Computed values

Task: estimate the r²SCAN result for HfGeS in P4/nmm.
Answer: density 9.02 g/cm³, energy above competing phases -42 meV/atom, cohesive energy 5.58 eV/atom and states at Fermi level 0.13 per eV per atom
In experiments on it, the density is 9.09 g/cm³ (tetragonal, X-ray density).

Task: estimate the r²SCAN result for ordered Mg0.5Hg0.25Zn0.25S in No. 121.
Answer: density 4.08 g/cm³, energy above competing phases 28 meV/atom and cohesive energy 3.25 eV/atom

Q: What does r²SCAN give for ordered ScSe0.75S0.25 in No. 65?
A: The density is 4.72 g/cm³, the energy above competing phases is 36 meV/atom, the cohesive energy is 5.21 eV/atom and the states at Fermi level is 0.50 per eV per atom.

Task: estimate the r²SCAN result for ordered Sr0.5Ca0.5CdO2 in No. 166.
Answer: density 6.15 g/cm³, energy above competing phases 20 meV/atom and cohesive energy 4.33 eV/atom